DFT results

r2SCAN predicts that Ti7Ni6 (space group R-3m, rhombohedral) ((0001) biaxial strain, ε_∥ = +1.5%, ε_⊥ = 0) has a nearest-neighbor distance averaged over all atoms of 2.530 angstrom, a shortest Ni–neighbor distance in the first coordination shell of 2.414 angstrom and a maximum first-shell Ni–neighbour separation r_max of 3.009 angstrom.
r2SCAN gives La3Au3Al4Ga2 (space group Cm, monoclinic) (applied [001]–[010] shear of +3.6%) a nearest-neighbor distance averaged over all atoms of 2.731 angstrom, a shortest Al–neighbor distance in the first coordination shell of 2.570 angstrom and a maximum first-shell Al–neighbour separation r_max of 2.901 angstrom.
r2SCAN gives Ba2CuInO3S (space group P4/nmm, tetragonal) (applied [110]–[001] shear of +4.5%) a nearest-neighbor distance averaged over all atoms of 2.319 angstrom, a shortest O–neighbor distance in the first coordination shell of 2.106 angstrom and a maximum first-shell O–neighbour separation r_max of 2.126 angstrom.
r2SCAN predicts that ZrTi4Ir (space group C2/m, monoclinic) ((001) biaxial strain, ε_∥ = +2.25%, ε_⊥ = 0) has a nearest-neighbor distance averaged over all atoms of 2.680 angstrom, a shortest Zr–neighbor distance in the first coordination shell of 2.810 angstrom and a maximum first-shell Zr–neighbour separation r_max of 3.285 angstrom.
r2SCAN gives ordered Ti0.75Zr0.25C (space group Cmmm, orthorhombic) (lattice parameters set to Ti3VC4 values) a nearest-neighbor distance averaged over all atoms of 2.114 angstrom and a mean distance between the zirconium site and the 6 closest atoms of 2.195 angstrom.
r2SCAN+D3(BJ) gives InGaS3 (space group Cmc21, orthorhombic) ((010) biaxial strain, ε_∥ = +2.4%, ε_⊥ = 0) a nearest-neighbor distance averaged over all atoms of 2.349 angstrom, a shortest S–neighbor distance in the first coordination shell of 2.255 angstrom and a maximum first-shell S–neighbour separation r_max of 2.721 angstrom.
PBEsol predicts that PdPt4Ni3 (space group I4/mmm, tetragonal) ((110) biaxial strain, ε_∥ = +1.5%, ε_⊥ = 0) has a nearest-neighbor distance averaged over all atoms of 2.637 angstrom, a shortest Pd–neighbor distance in the first coordination shell of 2.694 angstrom and a maximum first-shell Pd–neighbour separation r_max of 2.739 angstrom.
rev-vdW-DF2 predicts that MnC2N2S2 (space group C2/m, monoclinic) (uud state) has a nearest-neighbor distance averaged over all atoms of 1.430 angstrom.
r2SCAN gives ordered Au2Te0.5Se2.5 (space group I4/m, tetragonal) (remark: doubtful: two programs disagree under PBEsol) a nearest-neighbor distance averaged over all atoms of 2.695 angstrom.
r2SCAN gives ordered MnS0.5Se0.5 (space group I41/amd, tetragonal) (lattice parameters set to Mg2SSe values) a nearest-neighbor distance averaged over all atoms of 2.598 angstrom and a mean distance between the manganese site and the 6 closest atoms of 2.667 angstrom.
r2SCAN predicts that TiVGe2 (space group Pmm2, orthorhombic) ((100) biaxial strain, ε_∥ = +3%, ε_⊥ = 0) has a nearest-neighbor distance averaged over all atoms of 2.706 angstrom, a shortest V–neighbor distance in the first coordination shell of 2.695 angstrom and a maximum first-shell V–neighbour separation r_max of 3.000 angstrom.
r2SCAN gives TiNb2WCo2 (space group I4mm) (+3% biaxial strain in the (001) plane, other dimensions held) a nearest-neighbor distance averaged over all atoms of 2.708 angstrom, a shortest Ti–neighbor distance in the first coordination shell of 2.665 angstrom and a maximum first-shell Ti–neighbour separation r_max of 3.233 angstrom.
r2SCAN predicts that potassium hexabromostannate(IV) (space group Fm-3m, cubic) (lattice parameters set to K2SnCl6 values) has a nearest-neighbor distance averaged over all atoms of 2.778 angstrom and an average first-shell bond length around the Br site of 2.561 angstrom.
r2SCAN gives Y6O3N2 (space group C2/m) (on the lattice of Sc6O3N2) a nearest-neighbor distance averaged over all atoms of 2.227 angstrom and a mean distance between the yttrium site and the 5 closest atoms of 2.239 angstrom.
r2SCAN gives Nb4V2Mo3 (space group P-3m1, trigonal) ((0001) biaxial strain, ε_∥ = +2%, ε_⊥ = 0) a nearest-neighbor distance averaged over all atoms of 2.675 angstrom, a shortest Nb–neighbor distance in the first coordination shell of 2.689 angstrom and a maximum first-shell Nb–neighbour separation r_max of 2.845 angstrom.
rev-vdW-DF2 gives SnCdSeTe (space group P21/m) (on the lattice of SnGeSeTe) a nearest-neighbor distance averaged over all atoms of 2.805 angstrom and a mean distance between the cadmium site and the 3 closest atoms of 2.732 angstrom.